{"compound": "ordered In₀.₅Ga₀.₅As", "space_group": "#29", "method": "HSE06 with spin-orbit coupling", "Eg,dir − Eg (HSE06+SOC) [eV]": 0.00, "HSE06 band gap reduction due to spin-orbit coupling [eV]": 0.12}
{"compound": "chalcopyrite copper aluminum telluride", "method": "HSE06 with spin-orbit coupling", "Eg,dir − Eg (HSE06+SOC) [eV]": 0.00, "HSE06 band gap reduction due to spin-orbit coupling [eV]": 0.22}
{"compound": "Cu2MgGeSe4", "space_group": "I-42m", "method": "HSE06 with spin-orbit coupling", "Eg,dir − Eg (HSE06+SOC) [eV]": 0.00, "HSE06 band gap reduction due to spin-orbit coupling [eV]": 0.08}
{"compound": "In₄SnSe₄", "space_group": "#82", "method": "HSE06 with spin-orbit coupling", "Eg,dir − Eg (HSE06+SOC) [eV]": 0.00, "HSE06 band gap reduction due to spin-orbit coupling [eV]": 0.14}
{"compound": "Zn₂In₂Te₅", "space_group": "#5", "method": "HSE06 with spin-orbit coupling", "Eg,dir − Eg (HSE06+SOC) [eV]": 0.00, "HSE06 band gap reduction due to spin-orbit coupling [eV]": 0.30}
{"compound": "Ag2CdGeSe4", "space_group": "P-42m", "method": "HSE06 with spin-orbit coupling", "Eg,dir − Eg (HSE06+SOC) [eV]": 0.12, "HSE06 band gap reduction due to spin-orbit coupling [eV]": 0.00}
{"compound": "CsAg₃Se₂", "space_group": "#12", "method": "HSE06 with spin-orbit coupling", "Eg,dir − Eg (HSE06+SOC) [eV]": 0.00, "HSE06 band gap reduction due to spin-orbit coupling [eV]": 0.04}
{"compound": "LiBi₃O₈", "space_group": "#65", "method": "HSE06 with spin-orbit coupling", "Eg,dir − Eg (HSE06+SOC) [eV]": 0.00, "HSE06 band gap reduction due to spin-orbit coupling [eV]": -0.05}
{"compound": "PbGeS₄", "space_group": "#14", "method": "HSE06 with spin-orbit coupling", "Eg,dir − Eg (HSE06+SOC) [eV]": 0.09, "HSE06 band gap reduction due to spin-orbit coupling [eV]": 0.43}
{"compound": "CuBe₂GaTe₄", "space_group": "#31", "method": "HSE06 with spin-orbit coupling", "Eg,dir − Eg (HSE06+SOC) [eV]": 0.51, "HSE06 band gap reduction due to spin-orbit coupling [eV]": 0.24}
{"compound": "BaSrCu₄Te₄", "space_group": "#11", "method": "HSE06 with spin-orbit coupling", "Eg,dir − Eg (HSE06+SOC) [eV]": 0.02, "HSE06 band gap reduction due to spin-orbit coupling [eV]": 0.17}
{"compound": "MgAl₂GeSb₄", "space_group": "#121", "method": "HSE06 with spin-orbit coupling", "Eg,dir − Eg (HSE06+SOC) [eV]": 0.46, "HSE06 band gap reduction due to spin-orbit coupling [eV]": 0.21}
{"compound": "BP", "space_group": "P63mc", "method": "HSE06 with spin-orbit coupling", "Eg,dir − Eg (HSE06+SOC) [eV]": 1.93, "HSE06 band gap reduction due to spin-orbit coupling [eV]": 0.02}
{"compound": "La₂Bi₄O₈Te", "space_group": "#123", "method": "HSE06 with spin-orbit coupling", "Eg,dir − Eg (HSE06+SOC) [eV]": 0.90, "HSE06 band gap reduction due to spin-orbit coupling [eV]": 0.37}
{"compound": "K₃Na₂In₄I₉", "space_group": "#139", "method": "HSE06 with spin-orbit coupling", "Eg,dir − Eg (HSE06+SOC) [eV]": 0.00, "HSE06 band gap reduction due to spin-orbit coupling [eV]": 0.07}
{"compound": "ordered Mg₀.₈Hg₀.₂S", "space_group": "#87", "method": "HSE06 with spin-orbit coupling", "Eg,dir − Eg (HSE06+SOC) [eV]": 0.68, "HSE06 band gap reduction due to spin-orbit coupling [eV]": 0.02}